Simulation summary

aluminum (Al) [Fm-3m, cubic], (111) cleavage with Ta replacing Al atoms at the fracture plane, tantalum sheet concentration 3.63/nm², equivalent to 1 in every 4 primitive planar cells, neutral supercell, split at an interlayer distance of 2.30 Å by PBEsol on rescaled r2SCAN geometries (remark: not checked against measurements) -> change in work of separation per Ta solute atom vs. the undoped crystal, without surface relaxation 0.77 eV, maximum traction under rigid separation (estimated at the r2SCAN peak-traction opening) 15.3 GPa, relative change in peak traction compared with the pure crystal, estimated at the r2SCAN peak opening 25.6 %